## HfPd2Cd (Fm-3m)
r²SCAN results
calculated electronic band gap: 0.00 eV

## Bi<sub>2</sub>K<sub>2</sub>LiY (P-4m2, No. 115)
HSE06 with spin-orbit coupling results
calculated electronic band gap: 1.44 eV